Task: estimate the r2SCAN result for Cd2Ta2O7 in Fd-3m.
Answer: energy of formation -2.50 eV per atom

Q: What does r2SCAN give for TiCuSi in Pnma?
A: The density is 5.68 g/cm³, the energy above competing phases is -39 meV/atom, the cohesive energy is 4.99 eV/atom and the states at Fermi level is 0.56 per eV per atom.

Q: What does r2SCAN give for the (10-12) surface of Hf5Ge3 in P63/mcm?
A: The surface energy is 1.88 J/m².

Task: estimate the r2SCAN+U result for the (100) facet of alpha-MnMoO4-type chromium vanadate (on: anion).
Answer: adsorption energy of H on an anion -0.31 eV

Task: estimate the derived from a search for surface states (r2SCAN) result for Zn₂Ge₂SbP₃ in C2 (remark: may differ on a face or cut of like energy).
Answer: share of the crystal's semilocal gap that the face keeps 54 %

Task: estimate the r2SCAN result for Zn16IrSi15O48 in P1.
Answer: density 4.51 g/cm³, energy above competing phases 71 meV/atom and cohesive energy 5.30 eV/atom

Q: What does r2SCAN+U, at the ground state's structure give for lutetium pyrosilicate (Lu₂Si₂O₇) in P4₃2₁2?
A: The estimated depth of Ce³⁺'s 5d level below the conduction band is 0.81 eV.

Q: What does r2SCANh give for orthorhombic tantalum(V) nitride?
A: The theoretical least direct gap is 2.46 eV, the density is 10.00 g/cm³ and the energy above competing phases is -122 meV/atom.
Measurements on it find a density of 9.85 g/cm³.

Task: estimate the HSE06 result for Nd₂SiP in Cmcm.
Answer: volume 25.1 Å³ per atom

Task: estimate the r2SCAN+rVV10 result for hexagonal zinc telluride in P6₃mc.
Answer: flatness of the equilibrium shape 1 and mean surface energy of the equilibrium shape 0.468 J/m²
In the lab, ZnTe (F-43m) shows a surface energy of 0.56 J/m² ((110) face, fracture energy, fracture experiments).

Task: estimate the r2SCAN+rVV10 result for Cu3AuAl4Te8 in P1.
Answer: net moment 0.00 μB per atom

Task: estimate the r2SCAN result for A15 W3Si in Pm-3n.
Answer: net moment 0.00 μB per atom

Task: estimate the HSE06 result for Nb₄Ti₃Ba₂O₁₈ in P2₁/c.
Answer: energy of formation -3.04 eV per atom

Task: estimate the r2SCAN result for the (121) surface of LaNi2Ga5 in Immm (no spin).
Answer: work function 4.09 eV

Q: What does RPBE give for the (102) facet of Cd₄TeSe₃ in I4̄2m (remark: relaxed again to a volume 9% larger than its try's)?
A: The adsorption energy of H by RPBE is 1.20 eV.

Task: estimate the r2SCANh result for Ag3AsS4 in Pmn21.
Answer: energy of formation -0.18 eV per atom